{"formula": "hexagonal InGaO3", "sg": "P63/mmc", "case": "at the r²SCAN equilibrium geometry", "xc": "evGW0", "calculated direct band gap [eV]": 4.12, "lab value": "InGaO3 (β-Ga2O3 type, C2/m): band gap = 3.3 eV (approximate)"}
{"formula": "Sr(NO3)2", "sg": "Pa-3", "xc": "r2SCAN+rVV10", "calculated direct band gap [eV]": 4.39}
{"formula": "trigonal bismuth telluride iodide", "sg": "P3m1", "case": "geometry optimized at the r²SCAN+rVV10 level", "xc": "DD-r2SCANH", "calculated direct band gap [eV]": 1.87, "lab value": "BiTeI (P-3m1): band gap = 0.38 eV"}
{"formula": "rhombohedral Na3Sn2ClF6", "sg": "R-3c", "xc": "B3LYP", "calculated direct band gap [eV]": 5.03}
{"formula": "tetragonal lanthanum oxytelluride", "sg": "I4/mmm", "case": "at the r²SCAN equilibrium geometry", "xc": "QSGW", "calculated direct band gap [eV]": 4.05}
{"formula": "chiolite (Na5Al3F14)", "xc": "r2SCAN0", "calculated direct band gap [eV]": 10.65}
{"formula": "monoclinic CsBa2SnS4Cl", "sg": "P21/c", "case": "geometry optimized at the r²SCAN+rVV10 level", "xc": "G₀W₀@r2SCAN, plus r2SCAN's shift by spin-orbit coupling", "calculated direct band gap [eV]": 4.49}
{"formula": "monoclinic Rb2Zn3(SeO3)4", "sg": "P21/c", "case": "at the r²SCAN equilibrium geometry", "xc": "r2SCAN0", "calculated direct band gap [eV]": 6.68}